First-principles data

Q: What does optB88-vdW//rev-vdW-DF2 give for the loss of one H atom from adsorbed CH₃CH(CH₃)OH to the Ru(0001) surface, leaving CH₃CH(CH₂)OH* and H*, at a CH₃ precoverage of 5.9 per nm² (slab cell with a surface area of 1.02 nm²) (remark: the same calculation in rev-vdW-DF2 missed its lab check on clean surfaces' barriers)?
A: The activation barrier from the adsorbed reactant is 0.90 eV and the energy of the transition state less that on the clean surface, both relative to the gas is 0.35 eV.